According to PET-OMat-S (machine-learned potential), tetragonal Si2CGe (space group I-42d, tetragonal) ((100) biaxial strain, ε∥ = +1.5%, ε⊥ = 0) (remark: without LO-TO splitting) has a top zone-centre optical mode of 654 cm-1.